Calculated properties

Compound  Case  Theory  Remark  Mean Born effective charge of Ba [e]  Mean Born effective charge of Hf [e]  Mean Born effective charge of O [e]
charge-compensated Ba-doped tetragonal HfO2 (P42/nmc) with Ba on 6.25% of cation sites and vacancies on 3.12% of O sites  epitaxially strained to the (001) plane of the polar phase at -2% biaxial strain, in its own lowest-energy orientation, single Hf30Ba2O62 SQS  r2SCAN+rVV10  the tetragonal cell is distorted, and is tetragonal only on average  2.85  5.19  -2.60